Calculated properties

We ran DFT-PBE on a two-dimensional crystal of SnGeBi4Te8 (remark: doubtful) and found that its IP is 5.18 eV. We ran revPBE on a two-dimensional crystal of ZnBi2Te4 (under an in-plane biaxial strain of +3.6%) and found that its IP is 5.28 eV. We ran DFT-PBE on a sheet of PdPtSe2S2 (+1.5% uniaxial strain along a shortest lattice vector) and found that its IP is 5.36 eV. We ran WC on a sheet of Sb2SeTe2 (remark: doubtful) and found that its IP is 4.89 eV. When a two-dimensional crystal of plumbous bromide (PbBr2) (under an in-plane biaxial strain of +2.4%) is calculated with BLYP, the IP is 6.71 eV. We ran DFT-PBE on a two-dimensional crystal of HfZrS4 (under an in-plane biaxial strain of +2%) and found that its IP is 6.43 eV. We ran PW91 on a two-dimensional crystal of In4TeS3 (under an in-plane biaxial strain of +2%) (remark: doubtful) and found that its IP is 5.67 eV. We ran DFT-PBEsol on a two-dimensional crystal of Cr2F3Cl3 (uniaxially strained in-plane by +1.6%, normal to a shortest lattice vector) (remark: doubtful) and found that its IP is 6.21 eV. When a two-dimensional crystal of InGaSe2 (uniaxially strained in-plane by -0.8%, normal to a shortest lattice vector) is calculated with DFT-PBE (remark: doubtful), the IP is 5.85 eV. We ran PBE+D3(BJ) on a sheet of CaPb3I8 (+3% biaxial strain in its plane) and found that its IP is 6.58 eV. When a two-dimensional crystal of diantimony trisulfide (Sb2S3) is calculated with DFT (r2SCAN), the IP is 5.49 eV. We ran DFT (LDA) on a sheet of HfSn3Se8 (+2% biaxial strain in its plane) and found that its IP is 6.16 eV. When a two-dimensional crystal of SiPS3 is calculated with HSE06@PBE, the IP is 5.85 eV. When a two-dimensional crystal of Pt3SSe5 is calculated with DFT (LDA) (remark: doubtful), the IP is 6.12 eV. We ran DFT-PBEsol on a sheet of Cu2WS4 (+4% uniaxial strain in its plane, at right angles to a shortest lattice vector) and found that its IP is 5.73 eV. We ran DFT-PBEsol on a sheet of Hf3ZrSe8 (+6% uniaxial strain along a shortest lattice vector, other dimensions held) and found that its IP is 5.68 eV. When a two-dimensional crystal of Sn4S5Se3 is calculated with HSEsol (remark: doubtful), the IP is 6.68 eV. We ran DFT (r2SCAN) on a two-dimensional crystal of InSbSeTe2 (remark: doubtful) and found that its IP is 5.02 eV. When a two-dimensional crystal of gallium monotelluride (GaTe) (under an in-plane biaxial strain of +6%) is calculated with DFT-PBEsol, the IP is 5.24 eV. We ran DFT-PBE on a two-dimensional crystal of Hf2ZrS2Se4 (under an in-plane biaxial strain of -2%) and found that its IP is 5.52 eV. We ran HSEsol on a two-dimensional crystal of Cd2PCl (uniaxially strained in-plane by +0.8%, normal to a shortest lattice vector) (remark: doubtful) and found that its IP is 5.00 eV. When a sheet of Sn2SeTe is calculated with DFT (LDA), the IP is 4.32 eV. When a two-dimensional crystal of cobaltous bromide (CoBr2) is calculated with PBE+U, the IP is 6.77 eV. We ran PBE+D3(BJ)+SOC on a sheet of InSe (+1.5% biaxial strain in its plane) and found that its IP is 5.83 eV. We ran DFT-PBEsol on a two-dimensional crystal of HgGeSe2 (remark: doubtful) and found that its IP is 5.46 eV. When a two-dimensional crystal of SnSSe (under an in-plane biaxial strain of +3%) is calculated with DFT-PBEsol (remark: doubtful), the IP is 6.62 eV. We ran DFT (r2SCAN) on a sheet of BiTeI (remark: doubtful) and found that its IP is 5.86 eV. When a two-dimensional crystal of Bi2As4Se6Te3 is calculated with DFT (LDA), the IP is 5.77 eV. When a two-dimensional crystal of CaH2O2 (same cell size and shape as CdH2O2) is calculated with MS2, the IP is 5.11 eV. When a two-dimensional crystal of CdZnF4 is calculated with PBE+SOC, the IP is 8.65 eV. We ran DFT (r2SCAN) on a two-dimensional crystal of SnGeSSe3 (remark: doubtful) and found that its IP is 6.07 eV. When a two-dimensional crystal of gallium monosulfide (GaS) is calculated with DFT-PBE, the IP is 6.27 eV.